compound; case; method; remark; result
amorphous InGaZnO4 with 6.9 OH per nm²; "Cl atom (in Cl2Hf; bonded to Hf; one of 2 alike) of the adsorbed product of the step O-H* + O-HfCl3* → (O)2HfCl2* + HCl (earlier: HfCl4 binds at O-H and loses Cl as HCl), coverage 0.86 per nm²"; PBEsol ΔSCF on r2SCAN+rVV10 geometries; "not checked against measurements; one small patch, and a learned potential made the glass; the surface is metastable, as it has a lower form; the product may have lower forms"; chemical shift ΔEb of the chlorine 2p3/2 binding energy relative to chlorine bonded to hafnium in HfCl4 vapour -2.63 eV
α-cristobalite SiO2(101) with 4.9 single silanols per nm²; "Cl atom (bonded to Al; accepting an H bond from O) of intact adsorbed AlCl, coverage 0.61 per nm²"; r2SCAN ΔSCF on r2SCAN+rVV10 geometries; "not checked against measurements; at best metastable, as a reacted form is lower"; "core-level Cl 2p3/2 binding-energy shift (relative to Cl bonded to Al in gaseous aluminium monochloride) -1.33 eV; initial-state part of the Cl 2p3/2 shift (relative to Cl bonded to Al in gaseous aluminium monochloride) -0.49 eV; final-state (screening) part of the Cl 2p3/2 shift (relative to Cl bonded to Al in gaseous aluminium monochloride) -0.84 eV"